First-principles data

Hf3TiS2Se6 (C2/m, #12), free-standing 2D crystal, 2 layers | HSE06+D3 | electron affinity 5.09 eV
YPdAs2 (C2/m, #12), neutral missing arsenic atom (VAs) (4-fold site), 32-atom cell | r2SCAN meta-GGA | mean radial shift ⟨Δr⟩ of the defect's first neighbours (negative if inward) -0.154 angstrom | largest displacement magnitude among host-lattice atoms 0.201 angstrom
Ta4Al5 (I4/mmm), (110) surface, 12.5 Å film | LDA (VWN) | N(E) within ~0.2 eV of E_F 0.534 states/eV per atom
PdNiAuIn (Pmmm, #47), neutral missing gold atom (VAu), 32-atom cell | GGA-PBEsol | N(E) within ~0.4 eV of E_F 0.539 states/eV per atom
Sc3Pt2Ag3 (P-62m) | HSE06 hybrid DFT | B_0 100 GPa
ZrWMo2S8 (P3m1), neutral S vacancy (site 8 of 8), 36-atom cell, from the pure elements | DFT-LDA (remark: doubtful: it includes the strain energy of another functional's geometry) | energy of formation 2.54 eV
LuScS2Br2 (Pmm2), sheet, 1 layer | r2SCAN meta-GGA (remark: doubtful) | ionization potential (IP) 7.05 eV
ZrSHBr (R3m, #160), free-standing 2D crystal, 1 layer | HSEsol | computed energy gap 2.93 eV
Sr2Mn2SnO8(110) surface (C2/m, #12), 10.4 Å film | HSE06 hybrid DFT | electron affinity 3.07 eV
Bi3SbO2S4 (Cm, #8) | r2SCAN meta-GGA (remark: doubtful) | direction-averaged hole mass m_h (harmonic mean) 2.015 m_e
CoPt2Cu2(10-11) surface (R-3m, #166), 4.6 Å film | r2SCAN meta-GGA | N(E) within ~0.2 eV of E_F 0.563 states/eV per atom | spin polarization P close to the Fermi level -37.39 % | maximum atom-resolved spin moment 2.280 μ_B
MoRh6Sn (P4/mmm, #123), germanium on the tin site (GeSn), 1 in 4 | r2SCAN+SOC | N(E) within ~0.4 eV of E_F 0.664 states/eV per atom